hydroxylated α-Al2O3(0001) (15.3 bridging OH/nm²), C atom (in a molecule with no bond to the surface; bonded to N and 3 C; one of 2 alike) of intact adsorbed SiH2(NHtBu)2, at a coverage of 0.73/nm² | HSE06 ΔSCF on r2SCAN+rVV10 geometries (remark: its lab check passed, but had no case like this) | core-level C 1s binding energy (from the vacuum level of the adsorbate-free surface, calibrated to one measured line): 290.70 eV